DFT results

Task: estimate the DD-r2SCANH with spin-orbit coupling result for rhombohedral sodium yttrium sulfide (NaYS2) (R-3m, No. 166).
Answer: bandgap difference (lowest direct − fundamental, DD-r2SCANH) 0.92 eV

Q: What does DD-r2SCANH with spin-orbit coupling give for cubic TcSeS (F-43m, No. 216)?
A: The bandgap difference (lowest direct − fundamental, DD-r2SCANH) is 0.33 eV.

Task: estimate the DD-r2SCANH with spin-orbit coupling result for Ba2PBr (R-3m).
Answer: bandgap difference (lowest direct − fundamental, DD-r2SCANH) 0.00 eV

Q: What does DD-r2SCANH give for antifluorite potassium oxide?
A: The bandgap difference (lowest direct − fundamental, DD-r2SCANH) is 0.49 eV.

Q: What does DD-r2SCANH with spin-orbit coupling give for In5Te6Cl3 (Pm)?
A: The bandgap difference (lowest direct − fundamental, DD-r2SCANH) is 0.00 eV.

Q: What does DD-r2SCANH with spin-orbit coupling give for trigonal WTeO6 (P312, No. 149)?
A: The bandgap difference (lowest direct − fundamental, DD-r2SCANH) is 0.33 eV.

Task: estimate the DD-r2SCANH with spin-orbit coupling result for rhombohedral sodium niobium sulfide (NaNbS3) (R3c, No. 161).
Answer: bandgap difference (lowest direct − fundamental, DD-r2SCANH) 0.19 eV

Task: estimate the DD-r2SCANH with spin-orbit coupling result for orthorhombic ordered Rb0.5Na0.5TaO3 (Amm2, No. 38).
Answer: bandgap difference (lowest direct − fundamental, DD-r2SCANH) 0.33 eV

Task: estimate the DD-r2SCANH with spin-orbit coupling result for orthorhombic rubidium platinum selenide (Rb2Pt3Se4) (Fmmm, No. 69).
Answer: bandgap difference (lowest direct − fundamental, DD-r2SCANH) 0.18 eV

Q: What does DD-r2SCANH with spin-orbit coupling give for orthorhombic potassium indium phosphide (K3InP2) (Ibam, No. 72)?
A: The bandgap difference (lowest direct − fundamental, DD-r2SCANH) is 0.02 eV.

Q: What does DD-r2SCANH with spin-orbit coupling give for hexagonal yttrium zinc gallium oxide (Y2ZnGa2O7) (P63mc, No. 186)?
A: The bandgap difference (lowest direct − fundamental, DD-r2SCANH) is 0.21 eV.

Q: What does DD-r2SCANH with spin-orbit coupling give for monoclinic lithium orthoniobate (Li3NbO4) (C2, No. 5)?
A: The bandgap difference (lowest direct − fundamental, DD-r2SCANH) is 0.00 eV.